Simulation summary

| compound | method | remark | result |
|---|---|---|---|
| a single Co adatom on Ru(0001) with Mo in a quarter of its top layer | PBEsol | not checked against measurements; the added element's arrangement is assumed | hopping diffusion barrier in the easiest direction 0.386 eV |
| single adatom of W on Cu(111) with one quarter of its top-layer sites taken by Zr | PBEsol | not checked against measurements; the adatom is metastable, as it's lower once it enters or rearranges the surface; the added element's arrangement is assumed | hopping diffusion barrier in the easiest direction 0.028 eV |
| single adsorbed tantalum atom on (111)-oriented iridium strained 1.5% in biaxial tension | r2SCAN+rVV10 | not checked against measurements | hopping diffusion barrier in the easiest direction 0.591 eV |
| single adsorbed platinum atom on (0001)-oriented cobalt strained 1.5% in biaxial tension | RPBE | not checked against measurements | hopping diffusion barrier in the easiest direction 0.159 eV |
| Ge adatom on Ta(110) | r2SCAN+rVV10 | this method missed its lab check on barriers | hopping diffusion barrier in the easiest direction 0.664 eV |
| Mn adatom on Ag(110) | PBEsol | the same calculation in r2SCAN+rVV10 missed its lab check on barriers | hopping diffusion barrier in the easiest direction 0.201 eV; hopping diffusion barrier in the second easiest direction 1.126 eV; barrier for exchange with a surface atom 0.195 eV |